Formula & Symmetry & Case & experimental value & Theory & Formation energy [eV/atom] \\
\hline
Be4Cr3O13 & P-43m & - & - & r2SCAN+U & -2.02 \\
InPaF$_{6}$ & P4$_{2}$/m, #84 & - & - & r2SCAN & -3.52 \\
ScNi$_{2}$Al & P6$_{3}$/mmc, #194 & - & - & r2SCAN & -0.58 \\
Fe$_{3}$VO$_{6}$ & C2/m, #12 & - & - & r2SCAN+U & -1.84 \\
La$_{3}$Pt$_{2}$Sn$_{3}$ & Cmcm, #63 & - & - & r2SCAN & -1.09 \\
RbCrHfF7 & C2/m & - & - & r2SCAN+U & -3.51 \\
Ta$_{3}$Ni$_{2}$Si$_{3}$ & Cmcm, #63 & spin-unpolarized & - & PBE & -0.66 \\
CsSrOsO$_{4}$ & P4/nmm, #129 & - & - & r2SCAN & -1.91 \\
NaAl(BF4)F3 & R3 & - & - & r2SCAN & -3.31 \\
NaMn$_{3}$O$_{6}$ & C2/m, #12 & - & - & r2SCAN+U & -1.95 \\
LN-type zinc metastannate & - & - & - & r2SCANh & -1.75 \\
LiCu$_{3}$O$_{3}$ & P4/mmm, #123 & - & - & PBE & -0.70 \\
CaZnSbF & P4/nmm, #129 & - & - & PBE & -1.71 \\
MoRuAs$_{2}$ & Pmn2$_{1}$, #31 & - & - & r2SCAN & -0.20 \\
AlO(OH) (aluminium oxyhydroxide) & Cm, #8 & - & AlO(OH) (boehmite, Cmcm): formation enthalpy -987.4 kJ/mol (298 K) & PBE0 & -2.38 \\
LiF & Fm-3m & - & formation enthalpy -612.1 kJ/mol (cubic, 298 K) & r2SCAN+rVV10 & -3.20 \\
NiAs$_{2}$O$_{6}$ & P$\bar{3}$1m, #162 & - & - & PBE & -1.03 \\
Au$_{3}$In & P6$_{3}$/mmc, #194 & spin-unpolarized & - & r2SCAN & -0.13 \\
Cu$_{2}$ZnTiSe$_{4}$ & I$\bar{4}$2m, #121 & - & - & r2SCAN & -0.71 \\
Li2CaPo2 & P-3m1 & - & - & PBE & -1.06 \\
Cd$_3$K$_2$RbSb$_3$ & P-62m & - & - & HSEsol & -0.43 \\
VWSi & Pnma, #62 & - & - & r2SCAN & -0.34 \\
Ta9C3P2S3 & P3m1 & - & - & r2SCAN+rVV10 & -0.89 \\
LaMn$_{2}$As$_{2}$ & I4/mmm, #139 & - & - & PBE & -0.68 \\
Ti$_{2}$Tl$_{2}$C & P6$_{3}$/mmc, #194 & - & - & r2SCAN & -0.46 \\
Sc2Nb2C3S & P63/mmc & - & - & r2SCAN & -1.12 \\
Cs3AcBr6 & P21/c & - & - & PBE & -1.95 \\
BeSiN$_{2}$ (beryllium silicon nitride) & Cm, #8 & - & - & HSE06 & -1.27 \\
CePt2Si2 & P4/nmm & - & - & r2SCAN & -1.18 \\
Rb$_{3}$ScCl$_{6}$ & R$\bar{3}$m, #166 & spin-unpolarized & - & r2SCAN+U & -2.34 \\
Sb$_{2}$S$_{3}$ (antimony sulfide) & P2$_{1}$, #4 & - & Sb2S3 (amorphous): formation enthalpy -35.2 kcal/mol, or -0.305 eV/atom (298 K, orange form) & r2SCAN+rVV10 & -0.28 \\
K$_{2}$SrTiO$_{4}$ & I$\bar{4}$, #82 & - & - & r2SCANh & -2.68 \\